Calculated properties

crystal & space group & functional & r2SCAN adsorption energy difference (COOH minus HCOO) [eV] \\
\hline
Ni-Cu-In-Sn compound NiCu$_{2}$In$_{5}$Sn & P4/mbm, No. 127 & r2SCAN & 0.69 \\